Computed values

r2SCAN meta-GGA run on Zr4OsCu in I422 finished: volume = 19.6 Å³ per atom
HSE06 hybrid DFT run on monoclinic Na4O6TeZn in No. 5 finished: theoretical electronic band gap = 4.10 eV
r²SCAN+rVV10 run on monoclinic BrCl4Y in No. 11 finished: volume = 25.5 Å³ per atom
r2SCAN meta-GGA run on Ta2P in Pnnm finished: hyperbolic bandwidth = 0.00 eV, chroma C* = 3, CIELAB lightness = 78, red–green coordinate a* = 2, CIE b* = 3, smallest principal plasma frequency ħω_p = 2.33 eV
r²SCAN+U run on tetragonal Fe3O4 in No. 76 finished: ρ = 5.11 g/cm³, decomposition energy (negative if stable) = -33 meV atom⁻¹ [experimental value: Fe3O4 (inverse spinel, Fd-3m): density = 5.2 g/cm³]
r2SCAN meta-GGA run on cubic C7Nb8 in No. 225 finished: solar absorptance of a flat surface = 42 %, −ε1/ε2 at 633 nm = 0.00, optical reflectivity at a wavelength of 633 nm = 51 %, polarised reflectance contrast ΔR at 633 nm = 0 points, second-highest principal plasma energy divided by the highest = 1
HSE06 hybrid DFT run on rhombohedral HfNa2Se3 in No. 148 finished: theoretical smallest direct gap = 2.73 eV
r²SCAN+D4 run on orthorhombic ClORh in No. 59 finished: electron band mass = 0.80 m_0